First-principles data

When the reaction CH3CCHC(CH3)O* → CH3CCHCCH3* + O* on Al/Sc-terminated Al3Sc(111) is calculated with harmonic transition-state theory on r²SCAN+rVV10//rev-vdW-DF2 (remark: the same calculation in rev-vdW-DF2 missed its lab check on barriers), the log10 of the forward rate constant in s⁻¹ (200 °C) is 7.4, the log10 of the forward rate constant in s⁻¹ (300 °C) is 8.4, the log10 of the forward rate constant in s⁻¹ (400 °C) is 9.1 and the log10 of the backward rate constant in s⁻¹ (300 °C, per site at unit coverages) is -7.9.

When Mn substituting for Al at the (101)[010] symmetric tilt grain boundary in θ-CuAl2 (1.08 solute atoms per nm²) is calculated with LDA + Landauer transport (remark: the same calculation in r2SCAN missed its lab check on pure metals' clean boundaries; a lower structure of the clean boundary exists; what a magnetic solute adds depends strongly on the functional; may not be converged), the specific resistance added to the clean boundary's is 0.060 fΩ m², the specific resistance is 0.687 fΩ m², the mean electron reflection probability is 41.4 % and the Landauer conductance per area is 0.6020 ×10¹⁵ S/m².